Calculated properties

With DFT-PBEsol, we obtain for NaNdTa2O6 (Fm-3m) a calculated bandgap energy of 0.0 eV.